Calculated properties

According to r2SCAN meta-GGA, the GdB$_2$–AlN(000-1) interface has an interfacial energy γ of 1.60 J/m².
At the r2SCAN meta-GGA level, the Hf$_3$Si$_2$–Ga$_2$AsP(110) interface shows an interfacial energy γ of 0.79 J/m².
At the r2SCAN meta-GGA level, the ZrSi–AlGaAs$_2$(001) interface shows an interfacial energy γ of 0.61 J/m².
At the r2SCAN meta-GGA level, the VNi$_2$–AlGaN$_2$(10-10) interface shows an interfacial energy γ of 2.11 J/m².
According to r2SCAN meta-GGA, CuGa2 on Si(110) has an interfacial energy γ of 0.78 J/m².
At the r2SCAN meta-GGA level, the Pt$_3$Pb–Ge(110) interface shows an interfacial energy γ of -1.04 J/m².
According to r2SCAN meta-GGA, Cr3Si on 6H-SiC(0001) has an interfacial energy γ of 2.73 J/m².
According to r2SCAN meta-GGA, the WNi$_4$–β-Ga$_2$O$_3$(100) interface has an interfacial energy γ of 2.47 J/m².
According to r2SCAN meta-GGA, the RuSb–GaN(000-1) interface has an interfacial energy γ of 1.66 J/m².
According to r2SCAN meta-GGA, the NiSi–Ga$_2$AsP(001) interface has an interfacial energy γ of 1.43 J/m².
At the r2SCAN meta-GGA level, the ZrRu–Si(001) interface shows an interfacial energy γ of 0.36 J/m².
According to r2SCAN meta-GGA, the Bi–AlGaN$_2$(0001) interface has an interfacial energy γ of 1.46 J/m².
According to r2SCAN meta-GGA, the PdSb–6H-SiC(000-1) interface has an interfacial energy γ of 1.34 J/m².
At the r2SCAN meta-GGA level, the PdSb$_2$–CdTe(001) interface shows an interfacial energy γ of 1.01 J/m².
At the r2SCAN meta-GGA level, the Nb$_4$N$_5$–c-BN(110) interface shows an interfacial energy γ of 3.76 J/m².
At the r2SCAN meta-GGA level, the YIr–diamond(110) interface shows an interfacial energy γ of 3.58 J/m².
At the r2SCAN meta-GGA level, Lu5Si3 on Si(001) shows an interfacial energy γ of 0.91 J/m².
At the r2SCAN meta-GGA level, the NiGe–O-terminated diamond(111) interface shows an interfacial energy γ of -2.42 J/m².
At the r2SCAN meta-GGA level, the VPt–β-Ga$_2$O$_3$(001) interface shows an interfacial energy γ of 0.68 J/m².
According to r2SCAN meta-GGA, the V$_2$Ga$_5$–AlGaN$_2$(0001) interface has an interfacial energy γ of 1.41 J/m².
At the r2SCAN meta-GGA level, the ZrCu$_5$–c-BN(001) interface shows an interfacial energy γ of 3.19 J/m².
At the r2SCAN meta-GGA level, the W–AlP(001) interface shows an interfacial energy γ of 2.04 J/m².
At the r2SCAN meta-GGA level, the LuB$_2$–Ge(001) interface shows an interfacial energy γ of 1.25 J/m².
At the r2SCAN meta-GGA level, the Rh$_2$Si–InGaP$_2$(001) interface shows an interfacial energy γ of 0.80 J/m².